crystal	case	method	remark	result
nitrogen on the oxygen site with added fluorine near the interface of a-SiO<sub>2</sub> on a-InGaZnO<sub>4</sub>	a-InGaZnO<sub>4</sub> side of interface 1, d = 6.5 Å	r2SCAN	one site in one model; one charge is only metastable; the glass itself may hold the carrier; includes a wider rearrangement of the stack; an unsure charge correction; the same calculation in HSE06 missed its lab check	thermodynamic transition level ε(+6/+4) relative to the valence band maximum of amorphous InGaZnO<sub>4</sub> -0.73 eV; thermodynamic transition level ε(+3/+2) relative to the valence band maximum of amorphous InGaZnO<sub>4</sub> 1.75 eV
carbon on the oxygen site with added fluorine near the interface of a-Al<sub>2</sub>O<sub>3</sub> on a-InGaZnO<sub>4</sub>	a-InGaZnO<sub>4</sub> side of interface 1, d = 2.8 Å	r2SCAN	one site in one model; one charge is only metastable; includes a wider rearrangement of the stack; an unsure charge correction; the same calculation in HSE06 missed its lab check	thermodynamic transition level ε(+5/+4) relative to the valence band maximum of amorphous InGaZnO<sub>4</sub> 2.76 eV